{"formula": "monoclinic Cu2CdSiSSe3", "sg": "No. 8", "case": "S-site Cl, 1 in 4", "xc": "r2SCAN", "substitution energy [eV]": 1.56}
{"formula": "monoclinic Hf2WTiO8", "sg": "No. 6", "case": "O-site Cl (site 6 of 8), 1 in 16", "xc": "r2SCAN", "remark": "doubtful", "substitution energy [eV]": 3.48}
{"formula": "monoclinic In3Se2S", "sg": "No. 12", "case": "S-site P, 1 in 6", "xc": "r²SCAN+rVV10+SOC", "remark": "doubtful: it includes the strain energy of another functional's geometry", "substitution energy [eV]": 2.21}
{"formula": "triclinic Y6SbP2S3", "sg": "No. 2", "case": "S-site C (site 2 of 2), 1 in 9", "xc": "rev-vdW-DF2", "remark": "doubtful: it includes the strain energy of another functional's geometry", "substitution energy [eV]": 3.82}
{"formula": "orthorhombic YSnSe2O", "sg": "No. 67", "case": "Y-site Zr, 1 in 6", "xc": "PET-OMat-S (machine-learned potential)", "remark": "doubtful: it includes the strain energy of another functional's geometry", "substitution energy [eV]": 0.38}
{"formula": "monoclinic CuFeCoGe2", "sg": "No. 13", "case": "Cu-site Au, 1 in 6", "xc": "LDA", "remark": "doubtful: it includes the strain energy of another functional's geometry", "substitution energy [eV]": 0.59}
{"formula": "triclinic SrAg2SnS3Se", "sg": "No. 1", "case": "Sn-site In, 1 in 4", "xc": "PET-OMat-S (machine-learned potential)", "substitution energy [eV]": -0.19}
{"formula": "monoclinic MnIn2S2Se2", "sg": "No. 8", "case": "Mn-site Cu, 1 in 4", "xc": "LDA", "remark": "doubtful: it includes the strain energy of another functional's geometry", "substitution energy [eV]": 0.89}
{"formula": "trigonal Ta2CrC3", "sg": "No. 164", "case": "Cr-site Nb, 1 in 8", "xc": "r2SCAN", "substitution energy [eV]": -1.28}
{"formula": "Sr2Ta2O7", "sg": "Cmcm", "case": "H substituting for O (site 4 of 5), 1 in 28", "xc": "MACE-MPA-0 (machine-learned potential)", "substitution energy [eV]": 4.65}
{"formula": "tetragonal Bi2CuO4", "sg": "No. 130", "case": "O-site Se, 1 in 16", "xc": "r2SCAN", "remark": "not the ground state", "substitution energy [eV]": 2.99}
{"formula": "orthorhombic HfZr3N2", "sg": "No. 38", "case": "N-site C (next to 1 Hf and 5 Zr), 1 in 8", "xc": "r2SCAN", "substitution energy [eV]": 1.88}